DFT results

the reactant complex of the gas-phase ligand exchange NbH3Cp2 + AlCl3 → NbH2Cp2Cl + AlHCl2, singlet | ωB97X-D3(BJ) | Al-H distance (bond that the reaction forms) 1.68 Å | Al-H Mayer bond order (bond that the reaction forms) 0.36
gas-phase reaction AlHF2 + H2 → AlH2F + HF | ωB97X-D3(BJ) | Al-H distance (new bond in the first product) 1.58 Å | Al-H Mayer bond order (new bond in the first product) 0.96 | Hirshfeld charge on the Al in the first product 0.61 e | H-F distance (new bond in the second product) 0.93 Å | H-F Mayer bond order (new bond in the second product) 0.97